First-principles data

PBEsol on HSE06 geometries run on wurtzite gallium(III) nitride, Ga-site Co (CoGa), charge +1, spin 5/2, about C3v symmetry, nucleus: Ga with 4 N at 1.94 to 1.96 Å, 5.2 Å from the atom with the most spin (remark: the isotropic part lacks core polarization) finished: isotropic ⁶⁹Ga hyperfine coupling a = -1.47 MHz, axial ⁶⁹Ga hyperfine coupling b (A∥ = a + 2b) = 0.02 MHz